DFT results

ωB97M-V/SMD//B3LYP-D4 gives Si-H bond oxidation by H2O2 with HCl in aqueous solution, SiH(GeH3)2-H cluster model of SiGe (extra explicit H2O: 3, etchant: 1 M and preassociated, oxidation: single-step) (remark: this method missed its lab check; probably too high, as this functional overestimates saddles with a long O-O bond) an electronic energy of the transition state relative to the separated reactants (Si-O forms, H-O forms, Si-H breaks, O-O breaks and H transfer) of 98.9 kJ/mol.